1. oxygen atom bound to the bare tungsten(110) surface, at an adsorbate coverage of 0.88 per square nanometre: RPBE shortest O(adsorbate)-W(surface) bond length 2.06 Å